DFT results

We ran a calculation of effective masses (r2SCAN on HSE06's structure, without spin-orbit coupling) on pyrite-type MgTe2 and found that its VB1–VB2 splitting at the VBM is 0.22 eV. We ran r2SCAN+rVV10 on B2AsP (I-42d) and found that its LTC in the direction of easiest heat flow at 300 K from the phonon Boltzmann equation at the r2SCAN level is 268.94 W/(m K). We ran time-dependent r2SCAN on the lutetium cobalt boride Lu3Co11B4 (P6/mmm) and found that its main peak position of the TDDFT energy-loss function is 21.5 eV. When the lithium barium phosphide Li3BaP2 (C2/m) is calculated with r2SCAN+rVV10, the theoretical band gap E_g is 0.69 eV. When Ag2ZnSiSe2S2 (C2) is calculated with r2SCAN meta-GGA, the formation energy per atom is -0.51 eV/atom. When Ag2ZnGeS4 (Pc) (temperature: 300) is calculated with r2SCAN meta-GGA, the LTC in the direction of easiest heat flow at 300 K from the phonon Boltzmann equation at the r2SCAN level is 0.70 W/(m K), the directionally averaged lattice thermal conductivity κ_l at 300 K for a monoisotopic composition (Peierls–Boltzmann equation, r2SCAN) is 0.65 W/(m K), the four-phonon scattering fraction for heat-carrying modes at 300 K from the Boltzmann transport equation with r2SCAN is 23.0 %, the MFP below which phonons contribute 50% of κ_lat at 300 K (r²SCAN, BTE) is 20.1 nm, the κ_ph,a (300 K, r2SCAN BTE) is 0.67 W/(m K) and the BTE-calculated b-direction phonon thermal conductivity κ_ph at 300 K in r2SCAN is 0.58 W/(m K). We ran r2SCAN+rVV10 on Ta5Ge3B (P63/mcm) and found that its theoretical band gap E_g is 0.00 eV. When the titanium tungsten boride TiWB2 (Amm2) is calculated with the Boltzmann equation for a metal (r2SCAN, scaled by Ziman's formula, with PBEsol's spin-orbit correction), the electrical resistivity due to phonon scattering at 77 K in the Ziman approximation, using r2SCAN with any correction for spin-orbit interaction is 0.99 μΩ·cm.